Computed values

- CCCC adsorbed on the Si-terminated NbSi2(10-12) surface: optB88-vdW//rev-vdW-DF2 (remark: the same calculation in rev-vdW-DF2 missed its lab check) formation energy (against CH4(g) and H2(g)) 5.50 eV
- BHOC(CH3)(CHC(CH3)(O)) on the (211) surface of rhodium: rev-vdW-DF2 (remark: this method missed its lab check; a bond is so stretched that an adsorbate may be little more than its pieces; some starts fell apart, so it may be short-lived) formation energy (against BH3(g), H2O(g), CH4(g) and H2(g)) 1.29 eV